Computed values

With rMS-RPBEl, we obtain for the rhombohedral ZrYP$_2$(10$\bar{1}$0) surface (R$\bar{3}$m) (5.5 Å film) (remark: doubtful: it includes the strain energy of another functional's geometry) a surface energy of 1.78 J/m2.